First-principles data

| formula | space group | case | theory | result | lab value |
|---|---|---|---|---|---|
| Sn4SbTe3 | I4/mmm | 119Sn Mössbauer parameters | r²SCAN+rVV10 | mean IS (vs. CaSnO3 or SnO2) 3.17 mm/s | - |
| CaFe3Ti4O12 | Im-3 | - | r²SCAN+U | magnetization M 0.60 Bohr magnetons per atom | - |
| Rb2Sn2BiSb | P3m1 | - | r²SCAN+rVV10 | nearest-neighbour Sn–Sb distance 2.93 Å; nearest-neighbour Sn–Bi distance 2.97 Å; nearest-neighbour Rb–Sb distance 3.66 Å; nearest-neighbour Rb–Bi distance 3.69 Å | - |
| C10H6Cd2Cl4CuN4O4 | C2/c | - | r²SCAN+rVV10 | Cl 3p orbital occupancy per atom 5.7; band center ε_3p − E_VBM of occupied Cl states -2.03 eV | - |
| Mg6Ag5Zn | P2/m | - | r2SCAN | Re ε_r at 633 nm wavelength -24; imaginary relative permittivity (2nk) at 633 nm 23 | - |
| Rb2PbBr4 | Pbam | - | r²SCAN+rVV10 shifted to the HSE06 gap | refractive index along the a axis at 589 nm 1.88; n_b(589 nm) 1.91; n (E ∥ c, λ = 589 nm) 1.93 | - |
| C12H11NO4 | P-1 | - | r²SCAN+rVV10 shifted to the HSE06 gap | index of refraction at 15° to the a-axis for a wavelength of 589 nm 1.59; n(589 nm) at 33° from the b axis 1.79; refractive index (589 nm, 33° from c) 1.94 | - |
| Cr3AlC | Pm-3m | - | r2SCAN | λ_dip (reflectance) 570 nm; reflectance at the dip 46 % | - |
| Tl3Ca2UTe6 | C2/m | - | r²SCAN+rVV10 | average partial charge on thallium by Bader partitioning 0.49 e; average partial charge on calcium by Bader partitioning 1.46 e; average partial charge on uranium by Bader partitioning 1.75 e; average partial charge on tellurium by Bader partitioning -1.02 e | - |
| K2Hg2Br5 | C2/m | - | r²SCAN+rVV10 | bare Drude plasma energy 2.01 eV; smallest principal value of unscreened ħω_p 0.07 eV; energy of the lowest plasmon mode 1.65 eV; interband absorption onset energy 2.45 eV; transparency window width above the plasmon energy 0.80 eV; percentage of solar radiation absorbed by an opaque slab 65 % | - |
| Hf5Fe4Zn | P4/mmm | - | r2SCAN | electronic density of states N(E_F) with SO coupling 0.42 per eV per atom; atomization energy per atom with SOC 5.17 eV/atom | - |
| Cu2PtAl | F-43m | - | r2SCAN | volume 13.1 Å3/atom | - |
| Mg6ZnIn2 | P-62m | - | r2SCAN | imaginary part of the interband dielectric function at 3 eV 7.8; imaginary part of the interband dielectric function at 5 eV 1.3 | - |
| Ba2SmInS5 | Cmc21 | - | r²SCAN+rVV10 | average atomic basin volume of barium from Bader analysis 26.0 Å³; average atomic basin volume of samarium from Bader analysis 17.9 Å³; average atomic basin volume of indium from Bader analysis 18.0 Å³; average atomic basin volume of sulfur from Bader analysis 30.8 Å³ | - |
| PrPdCd | P-62m | - | r2SCAN | nearest-neighbour Pd–Cd distance 2.80 Å; nearest-neighbour Pr–Pd distance 3.09 Å | - |
| Ba2PuTiO6 | Fm-3m | - | r²SCAN+U | average partial charge on barium by Bader partitioning 1.58 e; average partial charge on plutonium by Bader partitioning 2.38 e; average partial charge on titanium by Bader partitioning 2.39 e; average partial charge on oxygen by Bader partitioning -1.32 e | - |
| cadmium telluride | I4/m | - | r²SCAN+rVV10 | ΔE_f -0.38 eV/atom | CdTe (F-43m): formation enthalpy -92.5 kJ/mol (single crystal, 298 K) |
| Sr2ScGaTe5 | Cmc21 | - | r²SCAN+rVV10 | calculated energy gap 0.96 eV | - |
| Zr2Ni2Sn | Cmmm | - | r2SCAN | reflectivity (450 nm) 51 %; reflectivity (550 nm) 52 %; reflectivity (633 nm) 50 %; reflectivity (650 nm) 49 % | - |
| Cs3PmAc2Se6 | C2/m | - | r²SCAN+rVV10 | valence-band separation E_v1 − E_v2 0.00 eV | - |
| Hf3ZrAl8 | R3m | - | r2SCAN | average partial charge on hafnium by Bader partitioning 0.85 e; average partial charge on zirconium by Bader partitioning 0.96 e; average partial charge on aluminum by Bader partitioning -0.44 e | - |
| Pt14CuGa | Amm2 | - | r2SCAN | Ga 4p orbital occupancy per atom 2.3; centre of gravity of the occupied Ga 4p states with respect to the Fermi energy -4.90 eV | - |
| Zr6AgTe2 | P-62m | - | r2SCAN | volume 22.3 Å3/atom | - |
| CoFeAlS4 | P4122 | - | r²SCAN shifted to the HSE06 gap | long-wavelength refractive index 2.99; electronic dielectric constant 8.92; RI at 589 nm 3.76; optical anisotropy Δn in the long-wavelength limit 0.095; birefringence at 589 nm 0.498; direct absorption onset at α = 1 μm⁻¹ 2.17 eV | - |
| germanium triphosphide | R-3m | - | r2SCAN | electric field gradient V_zz at Ge 0.58 ×10²¹ V/m²; EFG asymmetry parameter η at the Ge site 0.00; magnitude of e²qQ/h at the Ge site 2.73 MHz; highest Ge NQR frequency 0.455 MHz; electric field gradient V_zz at P 3.50 ×10²¹ V/m²; EFG asymmetry parameter η at the P site 0.68 | - |
| SrMn2As2 | I4/mmm | - | r2SCAN | average spin moment per Mn atom including induced moments 4.41 μB | - |
| barium selenide | Pm-3m | - | r²SCAN + spin-orbit coupling | VB spin splitting 0.00 meV; valence-band spin-splitting strength α_v 0.00 eV Å; spin-splitting energy ΔE (CB) 0.00 meV; CB spin-splitting coefficient α 0.00 eV Å | - |
| Rb2Cu3ZnF12 | R-3m | - | r2SCAN | magnetization M 0.09 Bohr magnetons per atom | - |
| CsCr2TiO8 | C2/m | - | r²SCAN+U | electronic DOS at the Fermi energy 0.15 per eV per atom | - |
| Ba2ZnP2 | Cmc21 | - | HSE06 | calculated minimum direct energy gap 1.12 eV; calculated band gap in the presence of spin-orbit coupling 0.65 eV | - |
| C12H8Br2N4Ni | Fdd2 | - | r²SCAN+rVV10 | depth of the opposite-spin VBM below the overall VBM 0.50 eV; fully spin-polarised energy range at the bottom of the conduction band 0.07 eV | - |
| MgSn(CO3)2 | R-3 | - | r2SCAN | electron DOS mass m_de 4.2 m_e; effective density of states at the conduction band edge at 300 K 2.2e+20 cm^-3; energy separation between the two lowest conduction bands 0.74 eV; hole effective mass 3.1 m_e; density-of-states mass m_d* for holes 9.1 m_e; 300 K effective density of valence-band states N_V 6.8e+20 cm^-3 | - |